Calculated properties

compound; space group; system; theory; remark; result
(101̄4) CoCl₂; -; reaction Co* + 2 Cl* + 2 H2O(g) → Co vacancy + Co(OH)2(g) + 2 HCl(g) at a top Co atom (originally bonded to 5 Cl), lateral cell area of 1.49 nm²; rev-vdW-DF2//r2SCAN+rVV10; r2SCAN+rVV10 missed its lab check on which materials etch; ΔE_overall per atom removed 3.63 eV
amorphous In-Ga-Zn oxide (In:Ga:Zn = 3:1:2); -; "In atom (bonded to 6 O; 3.84 Å from the defect) at an O vacancy with one H 4.0 Å away (charge -1; as H on metal; the missing O was bonded to 2 In and 2 Zn; the metals nearest to the vacant site are In at 1.3 Å, In at 1.7 Å, In at 2.8 Å, Zn at 3.8 Å and Ga at 3.8 Å)"; DFT-r2SCAN; "such values missed their lab check, which had only other elements; a learned potential made the glass; metals trap two of the electrons, and in HSE06 such forms are almost never as stable as charge +1"; "¹¹⁵In nuclear quadrupole coupling constant (C_Q) -161 MHz; quadrupolar asymmetry 0.23"
loss of one O atom from adsorbed CH₃C(O)₂CHC(O)O to the Rh(100) surface, leaving CH₃C(O)₂CHCO* and O*; -; -; rev-vdW-DF2; -; "breaking C-O bond distance at the TS 2.01 Å; transition-state imaginary-mode wavenumber with immobile slab atoms, sign dropped 324 1/cm; q_Bader(ads) at the TS -1.65 e; ZPVE correction to the forward barrier height -0.08 eV"
bare β-Si3N4(10-10); -; recoil ejection of Si from the surface, PKA: Si with 4 Si–N bonds to the surface, depth from topmost atom: 0.55 Å, direction: outward normal, cell: 1.32 nm², temperature: 0 K; DFT-r2SCAN; -; "mean Si–N anchoring bond length, pre-kick 1.79 Å; Bader charge on the kicked Si atom before the kick 2.97 e; average net atomic charge (Bader) per N atom bonded to it before the recoil is applied -2.28 e"
surface step Ta(CH₃)₃Cl₂* + H* → Ta(CH₃)₃Cl* + HCl* on the Si-terminated TaSi₂(101̄2) surface carrying 13.8 preadsorbed H per nm²; -; simulation cell of 1.53 nm² in the surface plane; optB88-vdW//rev-vdW-DF2; "the same calculation in rev-vdW-DF2 missed its lab check on clean surfaces' barriers; the layer rearranges into a higher form than its reference, and a lower one may exist; it binds differently on the clean surface"; change in transition-state energy from the clean surface, with both energies relative to the gas 1.44 eV
phosphorus at the Σ27 (115)[11̄0] symmetric tilt boundary in face-centered cubic copper; -; Cu substitutional site, 1.4 Å off the boundary plane, 1 solute/1.00 nm²; DFT-r2SCAN; this method missed its lab check; impurity segregation energy with respect to the substitutional position in bulk Cu (negative = attractive) -0.28 eV
(0001)-oriented wurtzite Al₀.₆₇Sc₀.₃₃N between shorted (111)-oriented platinum electrodes; -; 8 cation planes thick, ordered alloy with zigzag chains of the rarer cation, fcc Pt strained to fit the film, abrupt single-domain model, with Al in place of the metal of the electrode's first plane at its top interface, at the top electrode; TASK on r2SCAN+rVV10 geometries; "the same calculation in r2SCAN+rVV10 missed its lab check; an electrode reconstructed; includes any change in the interface's bonding"; electron barrier change ΔΦ_n upon polarization switching (away from the electrode minus toward it) 0.88 eV
rutile TiO₂, clean (110) surface; -; ordered monolayer of the phosphonic acid C2H7O3P (R-PO(OH)2 → RPO3H* + H*, R = ethyl, H* on a surface anion); r2SCAN+rVV10 on rev-vdW-DF2 geometries; "not checked against measurements; sensitive to the slab's thickness; a small difference, which magnifies errors; at one density or more, protons moved, so the layer isn't quite the equation's product"; ΔE per added molecule (2.61 → 3.49 molecules/nm², ΔE < 0 favorable) -2.0 eV
single Co adatom on Ta(110) with 0.25 ML Ti substituted into the top layer; -; -; r2SCAN+rVV10; "this method missed its lab check on metal adatoms; functionals disagree on its spin; the slab's magnetism may be an artefact; the added element's arrangement is assumed"; atomic adsorption energy with respect to the isolated atom (negative means binding) -4.632 eV
a CuInP2S6-type monolayer of AgScP2Se6; -; relaxed from a polar start, dipole pointing up; r2SCAN+rVV10; it has no polar well; lattice constant 6.462 Å
hydroxyl-covered α-Al₂O₃(0001) surface bearing 15.3 bridging OH groups nm⁻²; -; reaction O-H* + Cu(acac)2 → O-Cu(acac)* + Hacac (first ligand exchange), 1.37 nm² slab cell; r2SCAN+rVV10; "this method missed its lab check on barriers; a lower path may exist; the saddle may be that of another motion"; "surface reaction barrier from the adsorbed reactant, E_act 1.57 eV; transition-state energy relative to the separated reactants -0.30 eV; reverse activation energy from the adsorbed products 0.31 eV; maximum uphill energy along the full pathway through desorption, from any state to any later one 2.26 eV"
VSi2; P6222; cleavage on the (10-11) plane, C40 structure, a corrugated cut whose sides interlock by 0.03 Å, with Si outermost on both sides; DFT-r2SCAN; "r2SCAN probably overstates the clean faces' magnetism; this cut was chosen for its relaxed work, and a flat one may break fewer bonds"; "unrelaxed separation energy at an opening displacement of 0.15 Å 0.149 J m-2; unrelaxed separation energy at an opening displacement of 0.3 Å 0.514 J m-2; unrelaxed separation energy at an opening displacement of 0.45 Å 0.989 J m-2; unrelaxed separation energy at an opening displacement of 0.6 Å 1.520 J m-2; unrelaxed separation energy at an opening displacement of 0.8 Å 2.224 J m-2; unrelaxed separation energy at an opening displacement of 1.05 Å 3.012 J m-2"
fluorinated m-HfO₂(1̄11) (18.3 F/nm²); -; recoil ejection of F from the surface, outermost F coordinated to 1 Hf of the surface, kicked straight out along the normal, lateral cell area 1.31 nm², 0 K; r2SCAN molecular dynamics; not checked against measurements; "threshold energy for recoil ejection 7.59 eV; threshold recoil energy normalized to the frozen-atom removal energy 1.06"
the reactant complex of the gas-phase oxidative addition Rh(CH2CHCH2)(CO) + SiH2Cl2 → Rh(CH2CHCH2)(SiH2Cl)Cl(CO); -; singlet; PBE0-D3(BJ)//ωB97X-D3(BJ); not checked against measurements; enthalpy relative to the separated reactants at 298 K -145.9 kJ/mol
amorphous gallium-zinc oxide (2:1 Ga:Zn); -; "Ga atom (bonded to 4 O; 3.25 Å from the defect) (the lower in shift of 2 such) at an O vacancy holding two H (charge 0; as two H on metals; the missing O was bonded to 2 Ga and 1 Zn; nearest metals Ga at 2.0 Å, Zn at 2.0 Å, Ga at 2.3 Å, Ga at 3.2 Å and Ga at 3.2 Å)"; DFT-r2SCAN; "not checked against measurements; a learned potential made the glass; with the core hole its sign may differ"; "initial-state Ga 1s core-level shift (CLS) from the mean Ga binding energy in the defect-free film -0.20 eV; initial-state gallium 1s core-electron binding energy minus that of the same atom without the defect 0.11 eV"
reaction Ru(C2H5)Cp(CO)2* → Ru(C2H5)Cp(CO)* + CO* on Ru(10-15) precovered with 8.9 O per nm²; -; simulation cell of 1.69 nm² in the surface plane; r2SCAN+rVV10//rev-vdW-DF2; "the same calculation in rev-vdW-DF2 missed its lab check on clean surfaces' barriers; the layer rearranges into a higher form than its reference, and a lower one may exist; the layer has a lower arrangement that the search missed; the barrier may be too high, as the path starts above the reactants' lowest state; the search may have missed a lower arrangement of the layer"; forward activation barrier from the adsorbed reactant 0.86 eV
Si–N bond cleavage by H₃PO₄ together with H₃O⁺ in the silicon nitride cluster model Si(NH₂)₂F-N(SiH₃)₂ in aqueous solution; -; associative mechanism, 3 additional explicit waters, preformed etchant complex at 1 mol/L; LC-ωPBE-D3(BJ)/SMD//B3LYP-D4; "this method missed its lab check; no saddle was found, so a constrained structure stands in for it"; "free energy of the Si–O bond-forming transition state TS1 relative to the isolated reactants at 25 °C -5.1 kJ/mol; ΔG(TS3, Si–O formation) vs. separated reactants at 25 °C -64.3 kJ/mol"
H-terminated Si(110) (one H per surface Si atom); -; "etch step (*Si)Si(OH)3 + H2O2(g) → *Si(OH) + Si(OH)4(g) (H2O2 breaking the last Si-Si back bond; once the site has reacted with 2 H2O), periodic slab with a lateral area of 1.25 nm²"; HSE06-D3(BJ)//r2SCAN+rVV10 with a CCSD(T) cluster correction; "not checked against measurements; may include the relief of strain in an etched pit"; "ΔE (separated reactants → separated products) -6.64 eV; adsorbed product complex energy with respect to the isolated reactants -7.30 eV; desorption energy E_des of the volatile product 0.66 eV"
gaseous Mo(BCl2O)Cl4; -; -; ωB97M-V//ωB97X-D3(BJ); -; 2S+1 (ground state) 2
atomic I adsorbed on Al-terminated Ni2Al3(10-11); -; -; detailed balance with unit sticking on optB88-vdW//rev-vdW-DF2; the same calculation in rev-vdW-DF2 missed its lab check on binding energies; "common logarithm of the desorption rate coefficient k_des in s⁻¹ at 200 °C -21.6; common logarithm of the desorption rate coefficient k_des in s⁻¹ at 300 °C -15.4; common logarithm of the desorption rate coefficient k_des in s⁻¹ at 400 °C -11.1"
α-cristobalite SiO₂(101) at a hydroxyl coverage of 4.9 nm⁻² (one OH per silanol Si); -; "reaction Ga-O-H* + SiH(NMe2)3 → Ga-O-SiH(NMe2)2* + HNMe2 (next cycle's ligand exchange; following O-H* + GaMe3 → O-GaMe2* + CH4 and then O-GaMe2* + H2O → O-GaMe(OH)* + CH4 and then O-GaMe(OH)* + H2O → O-Ga(OH)2* + CH4; the grafted Ga is bonded to one O and one OH of the surface), periodic cell with a 1.63 nm² cross section"; HSE06-D3(BJ)//r2SCAN+rVV10; "not checked against measurements; includes a rearrangement after desorption; the by-product is still bonded; the starting surface has a lower form"; E_des of the gas-phase product -0.38 eV
monoclinic Ga₂O₃; -; Pd_Ga, gallium site having 6 oxygen neighbours, mean distance 2.00 Å, excess of spin-up over spin-down worth 1 μB at charge 0 and 2 μB at charge -1; DFT-r2SCAN; this method missed its lab check; "charge-state transition level (0/-1) referenced to the VBM 2.44 eV; charge-state transition level (0/-1) under the CBM 0.58 eV"
substitutional Mo–V_Ni pair diffusion along the Σ3 (111)[11̄0] symmetric tilt grain boundary in CsCl-type NiAl; -; -; RPBE; not checked against measurements; point-defect segregation energy from bulk NiAl (negative if exothermic) -0.50 eV
WS₂; -; struck W lattice atom, 2H phase, S coordination 6, 150 atoms, 0 K, r2SCAN+rVV10 a and c, Miller-Bravais recoil direction [1 -0.71 -0.29 -0.73], 24° from the nearest bond, impact parameter 1.0 Å relative to the S atom 2.2 Å ahead, one trajectory, recoil energy 18.8 eV; DFT-r2SCAN; not checked against measurements; highest potential energy of any trajectory frame, referenced to the ideal crystal 15.98 eV